{"compound": "wurtzite aluminum nitride", "system": "Hf_Al-Mg_Al complex, charge -1, spin 1/2, about Cs symmetry, nucleus: Al with 4 N at 1.89 to 1.93 Å, 2.98 Å from the atom with the most spin, mean of 2 alike", "method": "r2SCAN on HSE06 geometries", "²⁷Al quadrupolar coupling constant [MHz]": -1.43, "Voronoi spin population of the atom [electrons]": 0.121}